First-principles data

Task: estimate the PET-OMat-S (machine-learned potential) result for a neutral titanium-on-aluminum antisite defect in rhombohedral Ti3Nb2Al2C3 (space group R-3m, rhombohedral) (40-atom host supercell, chemical potentials taken from the elemental phases).
Answer: formation energy 0.92 eV

Task: estimate the HSE06 result for a neutral sulfur monovacancy (4-fold site) in rhombohedral Zr5S8 (space group R-3m, rhombohedral) (26-atom supercell, Zr-rich conditions) (remark: doubtful: it includes the strain energy of another functional's geometry).
Answer: formation energy 1.03 eV

Q: What does mBEEF give for a neutral He interstitial in InSbCl6 (space group P312) (24-atom cell, from the pure elements) (remark: doubtful: it includes the strain energy of another functional's geometry)?
A: The formation energy is 0.21 eV.

Task: estimate the SevenNet-0 (machine-learned potential) result for a neutral zirconium-on-scandium antisite defect in hexagonal ScHf3Zr2 (space group P-62m, hexagonal) (48-atom host supercell, chemical potentials taken from the elemental phases).
Answer: formation energy 0.07 eV